DFT results

Q: What does r²SCAN give for the (100) AlP surface (space group F-43m, No. 216) (Al atom 1.28 Å below the topmost atom on the P-terminated side of a relaxed 19.2 Å thick (1×1) slab, other side Al-terminated, cleaved between planes 1.37 Å apart) (remark: may depend on the slab's thickness)?
A: The outward displacement from the ideal bulk position is 0.01 angstrom, the lateral atomic relaxation from the bulk-truncated position is 0.01 angstrom, the Bader charge is 2.10 e, the shortest aluminum-phosphorus distance is 2.347 angstrom and the site-resolved magnetic moment is 0.01 μ_B.

Q: What does r²SCAN with semicore states give for an In atom (bonded to 5 O at 2.08 to 2.20 Å) in a-In–Ga–Zn–O with cation ratio In:Ga:Zn = 10:1:1 (defect-free, melt-quenched sample 5) (remark: such values missed their lab check, which had only other elements; a learned potential made the glass)?
A: The ¹¹⁵In NMR quadrupolar coupling parameter C_Q is 286 MHz.